gaseous PbEt4 was studied in PBE0-D3(BJ), where its Pb-C distance (centre to ligand) equals 2.242 Å, its intrinsic atomic orbital charge on the central Pb equals 0.94 e and its Bader charge on the central Pb equals 1.14 e.